| Crystal | Symmetry | Theory | Bulk modulus in the Reuss approximation at T = 300 K from the r2SCAN meta-GGA [GPa] |
|---|---|---|---|
| GdF3 | P63/m | r²SCAN, Reuss's bound at 300 K | 64.8 |